First-principles data

[r2SCAN] Nb8In (space group I4/mmm): lattice constant a = 9.907 Å, lattice constant c = 3.384 Å, density = 8.581 g/cm³, mean distance to the nearest neighbour = 2.838 Å, shortest distance between two atoms = 2.783 Å